Calculated properties

CH2C(CH2)NH adsorbed on Al-terminated theta-CuAl2(001) | RPBE//rev-vdW-DF2 (remark: the same calculation in rev-vdW-DF2 missed its lab check; the surface itself rearranges) | formation energy (against CH4(g), NH3(g) and H2(g)): 2.84 eV
In-Ga-Zn oxide (amorphous, 3:1:1 metal atomic ratio), In atom (neighbours O at 2.10, 2.14, 2.20 and 2.28 Å; H at 1.81 Å; nearest metal Zn at 2.92 Å; 1.81 Å from the defect) at interstitial H (charge -1; as H on metal; nearest metals In at 1.8 Å, Ga at 1.9 Å, In at 2.8 Å, In at 3.0 Å and In at 3.2 Å) | LAK ΔSCF on r2SCAN geometries (remark: not checked against measurements; a learned potential made the glass; usually not the lowest form at this charge; without the cell's charged background, about 0.2 eV higher per unit of positive charge) | core-level In 3d binding-energy shift (relative to its element's mean in the defect-free film): -0.21 eV
baddeleyite-type HfO2, point defect Ti_Hf, charge +1, spin 1/2, about C1 symmetry, nucleus: O with 1 Ti at 1.88 Å and 2 Hf at 2.16 to 2.21 Å, 2.6 Å from the atom with the most spin | DD-PBE0 on HSE06 geometries | isotropic ¹⁷O hyperfine coupling a: -13.3 MHz | axial ¹⁷O hyperfine coupling b (A∥ = a + 2b): -14.7 MHz | quadrupole coupling eQVzz/h of ¹⁷O: -2.01 MHz | net spin on the atom (in its Voronoi cell): 0.088 electrons
single gas-phase pair of neutral Mn and Hg atoms, state: lowest found, energy reference: free atoms | scalar-relativistic LDA (remark: not checked against measurements) | interaction energy (2.2 Å apart): 0.634 eV | interaction energy (2.4 Å apart): -0.043 eV | interaction energy (2.6 Å apart): -0.292 eV | interaction energy (2.8 Å apart): -0.355 eV
a-Si3N4 slab terminated by NH2 (4.3 nm⁻²) and NH (4.3 nm⁻²), reaction C2F3O2* + H2 → CF3COOH + H* at a full inhibitor layer of CF3COOH (bound by CF3COOH + NH2* → C2O2F3* + NH3; 3.4 per nm²), supercell area 1.16 nm², p_gas = 10 Pa | transition-state theory on r2SCAN+rVV10 (remark: this method missed its lab check on layers' densities and losses; its edge-sharing tetrahedra may be unusually reactive; one patch of a glass that a learned potential made; the loss may only thin the layer; the slab has a lower form) | log10 of the net rate per site in s⁻¹, ignoring competing reactions (150 °C): -20.8 | log10 of the net rate per site in s⁻¹, ignoring competing reactions (250 °C): -16.3 | log10 of the net rate per site in s⁻¹, ignoring competing reactions (350 °C): -13.3 | log10 of the net rate per site in s⁻¹, ignoring competing reactions (450 °C): -11.2
Si:ZrO2, tetragonal P42/nmc, 6.25% cation-site substitution, dopants ordered into adjacent cation planes in turn perpendicular to the polar-phase b axis, σ = 0, Zr30Si2O64 supercell | HSE06 on r2SCAN+rVV10 geometries (remark: not checked against measurements) | computed band gap (counting any defect levels): 5.79 eV
elementary step CNH* + * → NH* + C* on Co(0001) | harmonic transition-state theory on RPBE//rev-vdW-DF2 | log10 of the forward rate constant in s⁻¹ (200 °C): -4.9 | log10 of the forward rate constant in s⁻¹ (300 °C): -2.0 | log10 of the forward rate constant in s⁻¹ (400 °C): 0.0 | log10 of the backward rate constant in s⁻¹ (300 °C, per site at unit coverages): 1.2
methylated amorphous SiO2 as a model for SiOCH, with 2.8 Si–CH3 nm⁻² and 1.4 OH nm⁻², reaction O-H* + Ru(tmm)(CO)3 → O-Ru(CO)3(tmm·H)* (Ru(tmm)(CO)3 = tricarbonyl(trimethylenemethane)ruthenium) at a full inhibitor layer of butylphosphonic acid (bound by BuPO3H2 + OH* → PC4H10O3* + H2O; 0.7 per nm²), surface cell area 1.45 nm² | r2SCAN+rVV10 (remark: one patch of a glass that a learned potential made; the slab may have a lower form) | reacting H-C distance at the transition state: 1.93 Å | reacting Ru-O distance at the transition state: 2.75 Å | reacting O-H distance at the transition state: 0.98 Å | reacting Ru-C distance at the transition state: 3.15 Å